| compound | symmetry | system | method | remark | result | expt. |
|---|---|---|---|---|---|---|
| F_O defect in a-In-Ga-O (In/Ga = 1/5) | - | +1 charge state, F as fluoride coordinated to two Ga atoms at 1.97 and 2.08 Å | r2SCAN meta-GGA | a learned potential made the glass | maximum harmonic wavenumber ν̃_max of the defect atoms, host held fixed 371 cm-1; net Bader charge of that fluorine atom -0.80 e | - |
| amorphous InGaZnO4 of low density (4.75 g/cm³) | - | Zn atom (bonded to 3 O; 2.67 Å from the defect) at interstitial H (charge -1; as a hydroxyl; nearest metals Ga at 2.4 Å, Zn at 2.7 Å, In at 2.7 Å, In at 2.9 Å and Ga at 2.9 Å) | r2SCAN meta-GGA | not checked against measurements; a learned potential made the glass; it may ionize in a larger cell; metals trap two of the electrons, and in HSE06 such forms are almost never as stable as charge +1; without the cell's charged background, about 0.2 eV higher per unit of positive charge; with the core hole its sign may differ | initial-state Zn 1s core-level shift (CLS) from the mean Zn binding energy in the defect-free film 0.23 eV; change in the atom's initial-state Zn 1s binding energy on introducing the defect -0.28 eV | - |
| WC-type MoC | - | - | r²SCAN+rVV10//rev-vdW-DF2 | not checked against measurements | ΔHf -0.2 eV atom⁻¹ | formation enthalpy -8.4 kJ/mol (simple hexagonal, 298 K) |
| TiN | Fm-3m | unsupported nanowire of diameter 0.79 nm with its axis along [111], made, 38 atoms per unit cell, composition Ti19N19 | PBEsol on rescaled r²SCAN geometries | not checked against measurements | energy per atom relative to the bulk crystal at 0 K 0.958 eV atom⁻¹; effective surface energy γ_eff at 0 K (excess energy per nominal area) 3.24 J m⁻² | - |
| ligand-exchange pathway from MoOCl3 + SiH(CH3)3 to MoH(O)Cl2 + SiCl(CH3)3 in the gas phase | - | - | ωB97X-D3(BJ) | - | Mo-H distance (new bond, first product) 1.66 Å; Mo–H Mayer bond order in the first product (new bond) 0.95; Hirshfeld atomic charge of molybdenum in product 1 0.72 e; new Si–Cl bond length in the second product 2.08 Å; Mayer bond order of the second product's new silicon–chlorine bond 1.09; q_Hirshfeld(Si) in product 2 0.39 e | - |
| gaseous EtSH⁻ | - | doublet, in loosely held pieces, anion of: ethanethiol | ωB97X-D3(BJ) | the ion is at best metastable | minimum internuclear distance r_min(C–H) 1.084 Å; R_C–C 1.487 Å; minimum internuclear distance r_min(S–H) 1.343 Å | - |
| amorphous 3:1:2 indium-gallium-zinc oxide | - | O atom (of a hydroxyl; neighbours In at 2.20 Å (which has 6 O), In at 2.23 Å (6 O), In at 2.27 Å (5 O); H at 0.999 Å; 1.0 Å from the defect) at interstitial H (charge +1; as a hydroxyl; nearest metals In at 2.6 Å, In at 2.6 Å, In at 2.7 Å, Ga at 2.8 Å and Ga at 2.9 Å), 1 eV broadening, energies calibrated against the measured ZnO peak | LAK with a full core hole on r²SCAN geometries | not checked against measurements; a learned potential made the glass | oxygen K-edge photoabsorption cross section at peak 1 of 2 0.66 Mb; peak absorption cross section at the oxygen K edge (2nd peak out of 2) 1.53 Mb | - |
| zincblende ZnSe | F-43m | Ta interstitial (Ta_i) | r2SCAN meta-GGA | the spin is unsure; a lower state may be missing | number of unpaired electrons in the +3 charge state 2; number of unpaired electrons in the +2 charge state 3; number of unpaired electrons in the +1 charge state 2; local magnetic moment on the Ta atom in charge state +3, within its PAW sphere 1.21 Bohr magnetons; local magnetic moment on the Ta atom in charge state +2, within its PAW sphere 1.69 Bohr magnetons; local magnetic moment on the Ta atom in charge state +1, within its PAW sphere 1.17 Bohr magnetons | - |
| R3m-phase InGaZnO4 doped on the In site at Hf/(Hf + In) = 11.1 at.% (1.4×10²¹ Hf atoms/cm³) | - | Ga and Zn ordered into separate layers, periodic C1h impurity centers in the neutral charge state, lattice vectors from r2SCAN before doping, SOC off | LAK on r²SCAN geometries | not checked against measurements; another form is close in energy, and other methods may prefer it | mean height above the valence-band top of the Hf d level resonant with the conduction band 5.28 eV; lower edge of the resonant Hf d level in the CB with respect to the VBM 4.77 eV; upper edge of the Hf d level in the conduction band relative to the VBM 5.88 eV; fractional occupancy f of the Hf d resonance in the conduction band 0.0 %; Hf character of the Hf d level in the conduction band 45 % | - |
| elementary step CHC* + O* → C2* + OH* on Ru(0001) | - | - | RPBE//rev-vdW-DF2 | - | activation barrier with respect to the separately adsorbed reactants 2.10 eV | - |
| isolated slab of 10 cation layers cleaved from bulk rutile TiO2 (P42/mnm) along the (001) plane | - | 2×2 slab model with a 84 Å² cross section, 8 H2O added to each of its two faces | r²SCAN+rVV10 | not checked against measurements; sensitive to the arrangement of H; the k-mesh can miss a band edge | mean IE of the two faces 6.16 eV; EA (average of both surfaces) 3.73 eV; theoretical bandgap energy (counting any surface states) 2.4 eV | - |
| gas-phase reaction RuOF4 → RuOF3 + F | - | - | optB88-vdW//PBE0-D3(BJ) | not checked against measurements | molar reaction enthalpy at 298 K 348.5 kJ/mol | - |
| unsupported 6-cation-layer ZrO2 (010) slab cleaved from the antipolar Pbca phase | - | Miller indices referred to a 10.1 × 5.3 × 5.1 Å cell, under +1.5% biaxial strain, clean surfaces | r²SCAN+rVV10 | not checked against measurements | xx component of the bulk stress tensor at equal strain (x along the 5.16 Å in-plane cell vector, positive for tension) 6.14 GPa; bulk stress σyy at the same strain (y in-plane and perpendicular to the 5.16 Å cell edge, tension positive) 5.73 GPa; σ12 magnitude for bulk material strained to match the film (axis 1 along the 5.16 Å cell edge, axis 2 in-plane) 0.00 GPa; surface stress f along the 5.16 Å cell axis (f > 0 for tension) -2.07 N/m; surface stress ⊥ 5.16 Å cell edge (+ tensile, − compressive) -3.76 N/m; magnitude of the surface stress fxy (x along the 5.16 Å cell edge) 0.01 N/m | - |
| rhombohedral Ni3C | - | - | r²SCAN+rVV10//rev-vdW-DF2 | not checked against measurements | ΔHf 0.1 eV atom⁻¹ | Ni3C (hexagonal, R-3c): formation enthalpy 36 kJ/mol, or 0.0933 eV/atom (298 K) |
| F on O's site in amorphous In-Ga-Zn oxide (In:Ga:Zn = 5:1:6) | - | at an O site originally bonded to Zn at 2.02 Å, Zn at 2.03 Å, In at 2.17 Å, In at 2.19 Å, Fermi level at the conduction band minimum, against ½F2 and ½O2 | HISS | a learned potential made the glass; not checked against measurements; one site in one model | E_form, charge state +1 -0.97 eV; E_form, charge state -1 -0.28 eV | - |
| NH* dissociation to H* and N* on the Ir(111) surface | - | - | harmonic transition-state theory on r²SCAN+rVV10//rev-vdW-DF2 | the same calculation in rev-vdW-DF2 missed its lab check on barriers | log10(kf/s⁻¹) at 200 °C 2.0; log10(kf/s⁻¹) at 300 °C 4.0; log10(kf/s⁻¹) at 400 °C 5.4; log₁₀(k_−1/s⁻¹), reverse step, per site with θ = 1 for each reacting adsorbate, T = 300 °C 3.9 | - |
| hydrogen interstitial defect in amorphous In-Ga-Zn oxide of metal composition In:Ga:Zn = 1:3:6 | - | averaged over sites | HSE06 (relaxed in HSE06) + transition-state theory with r²SCAN prefactors | a learned potential made the glass; not checked against measurements; in r2SCAN it would probably ionise first at some sites | log10 of the jump rate in Hz at 100 °C, lowest-barrier H hop between metal neighbours, charge state -1 2.8; log10 of the jump rate in Hz at 250 °C, lowest-barrier H hop between metal neighbours, charge state -1 5.7; log10 of the jump rate in Hz at 400 °C, lowest-barrier H hop between metal neighbours, charge state -1 7.3 | - |
| gas-phase dissociative ionization e⁻ + InMe2(CH2Ph) → InMe(CH2Ph) + CH3⁺ + 2 e⁻ | - | - | r²SCAN-D4//ωB97X-D3(BJ) | not checked against measurements | thermodynamic threshold (T = 0 K) 12.49 eV | - |
| amorphous 10:1:1 indium-gallium-zinc oxide | - | O atom (bonded to 4 In; 3.49 Å from the defect) at an O vacancy (charge 0; the missing O was bonded to 3 In; nearest metals In at 1.5 Å, In at 1.9 Å, In at 2.6 Å, In at 3.0 Å and In at 3.5 Å) | HSE06 on r²SCAN geometries | such values missed their lab check; a learned potential made the glass | ¹⁷O quadrupole coupling constant (C_Q) 2.42 MHz | - |
| TiO2/HfO2 superlattice (rutile phase, (110) stacking) | - | period: 2 + 2 cation planes, stress: zero, space group: P-1 | r²SCAN+rVV10 | not checked against measurements | CN_eff(Hf) 6; largest Hf displacement magnitude u_max from ideal positions 0.09 Å; largest O displacement magnitude u_max from ideal positions 0.16 Å | - |
| F_O defect in a-In-Ga-O (In/Ga = 1/2) | - | 3-site mean, cations around the defect anion: 1 In and 1 Ga, EC − EF = 0, ref. ½F2 and ½O2 | HSE06 hybrid DFT | a learned potential made the glass; not checked against measurements; some sites trap no further electrons | E_form, charge state +1 -0.59 eV | - |
| gaseous dmamp⁺ | - | singlet, rearranged, cation of: 1-dimethylamino-2-methyl-2-propoxyl radical | ωB97X-D3(BJ) | - | Hirshfeld charge on N 0.04 e; Hirshfeld charge on O -0.22 e | - |
| bare Si(100) p(2×2) surface with tilted dimers | - | C atom (in CH3AlCl; bonded to 3 H and Al) of reacted AlMe2Cl (split into CH3AlCl (on Si) and CH3 (on Si)), θ = 0.85 nm⁻² | PBEsol ΔSCF on r²SCAN+rVV10 geometries | its lab check passed, but had no case like this; other products may be lower | C 1s core-level binding energy (CLBE, from the surface's pre-adsorption vacuum level, aligned to one measured peak) 287.92 eV | - |
| Y–O bond cleavage in YCl2(H2O)-OY(OH)2(H2O) (a cluster model of Y2O3) by H2O2 in aqueous solution with the reagent's O–O bond left intact | - | extra explicit waters: 3, etchant: 1 M, path: new group binds to the metal first | ωB97M-V/SMD//B3LYP-D4 | this method missed its lab check; the metal has fewer neighbors than in many solids, so may react far more easily than its film; the metal may hold too few waters; ωB97M-V's barriers on metals are below measured ones; forms with a further bridge, which can be much lower, were left out | Gibbs energy of activation at 25 °C taken as the largest increase from the reactants or any preceding minimum 42.7 kJ/mol; base-10 logarithm of the per-bond Eyring rate in s⁻¹ at 25 °C and an etchant concentration of 1 mol L⁻¹ 5.3 | - |
| amorphous 1:1:2 indium-gallium-zinc oxide | - | Zn atom (neighbours O at 1.93, 1.98, 2.09 and 2.25 Å; nearest metal Zn at 2.87 Å; 1.9 Å from the defect) at an O vacancy (charge +1; the missing O was bonded to 1 In and 2 Zn; nearest metals Zn at 1.9 Å, In at 2.0 Å, Zn at 2.4 Å, Zn at 2.8 Å and In at 3.4 Å) | HSE06 on r²SCAN geometries | a learned potential made the glass; this form is never the stable one in HSE06 | s-orbital spin population in the atom's PAW sphere 0.015 electrons; p spin population ρp inside the atom's PAW sphere 0.021 electrons; nd↑ − nd↓ in the atom's PAW sphere 0.013 electrons | - |
| H2PO4⁻-assisted reaction SiF3-OSi(OH)3 + H2O (aq, Si-O cleavage, SiO2 cluster model) | - | 3 extra explicit H2O, [etchant] = 1 M, associative pathway | ωB97M-V/SMD//B3LYP-D4 | this method missed its lab check | Eel(TS4, Si–O cleavage) − Eel(separated reactants) -47.6 kJ/mol; product complex (PC) electronic energy relative to infinitely separated reactants -69.8 kJ/mol | - |
| fcc Cu(111) / D022 Al3Hf(112) junction | - | bottom-to-top order, 15:3 surface-cell match, maximum strain 3%, 11° twist between close-packed rows of successive crystals | LAK + Landauer transport | the same calculation in r2SCAN missed its lab check on sharp joins of pure metals; an idealized interface | specific resistance 1.36 fΩ m²; average electron reflection coefficient, incident from the bottom Cu 68.3 %; ⟨R⟩ from the top Al3Hf side 27.8 %; ballistic Landauer conductance per unit area 0.3530 ×10¹⁵ S/m² | - |
| reactant complex for gas-phase abstraction from Ti(CH3)Cl3 by atomic hydrogen to give Ti(CH3)Cl2 and HCl | - | doublet spin state | ωB97X-D3(BJ) | - | molar entropy at 298 K and 1 bar referenced to the isolated reactants -70.5 J/(mol K); total Hirshfeld charge of the reactant 1 fragment -0.04 e; total spin population on the atoms of the first reactant 0.08 | - |
| non-crystalline AlOF | - | reaction Al* + 3 F* + 3 Ga(NMe2)3(g) → Al vacancy + Al(NMe2)3(g) + 3 GaF(NMe2)2(g) at a top Al atom (originally bonded to 4 F and 2 O), reconstructed surface, 1.39 nm² cell | rev-vdW-DF2//r²SCAN+rVV10 | r2SCAN+rVV10 missed its lab check on which materials etch; one site of one small amorphous model | net reaction energy per atom removed 5.61 eV | - |
| aluminum interstitial in amorphous Ru50Ta50 | - | largest-void insertion with ionic relaxation, mean of the per-site values | r2SCAN meta-GGA | not checked against measurements; a learned potential made the glass | solution energy relative to bulk Al -0.41 eV; dissolution energy at the saddle point of the lowest-barrier hop, relative to bulk Al 0.97 eV | - |
| CH3NH adsorbed on Rh(111) | - | - | rev-vdW-DF2 | - | d_min(N–Rh), adsorbate N to surface Rh 2.07 Å; r(C–H) within the adsorbate 1.10 Å; r(C–N) within the adsorbate 1.47 Å; r(N–H) within the adsorbate 1.03 Å | - |
| otherwise pristine Si(001)-2×1 surface except for one Ge atom located just underneath the site | - | reaction GeH3* → GeH2* + H* (decomposition of an adsorbed fragment; the group's H moves to a surface Si atom that is two bonds from its site, and its Ge atom bonds to a surface Si atom that is three or more bonds from its site) at the two atoms of one dimer (Si-GeH3 and Si-H), 2.36 nm² simulation cell | r²SCAN+rVV10 | this method missed its lab check on barriers; a lower path may exist; other bonds change too; the saddle covers only part of the step; the saddle may be that of another motion | activation barrier 1.11 eV | - |